Simulation summary

cubic YAl2 (space group #227) was studied in vdW-DF-cx, where its elastic stiffness c33 equals 181 GPa, its elastic stiffness c44 equals 59.1 GPa and its elastic stiffness c66 equals 59.1 GPa. TiBr4 (space group Pa-3) was studied in r2SCAN+D4, where its E_form equals -1.37 eV/atom. When it is measured, the formation enthalpy is -619 kJ/mol (cubic). Within OFR2, khatyrkite (CuAl2) is found to have a cell length a of 6.014 Å and a lattice constant c of 4.759 Å. When it is measured, a = 6.063, c = 4.872 Å (CuAl2 type (tI12)). spinel CdCr2S4 (space group Fd-3m) was studied in r2SCAN, with HSE06's ε∞, where its static dielectric constant ε0 equals 10.3. In experiments on it, the static permittivity is 9.79 (spinel, 300 K).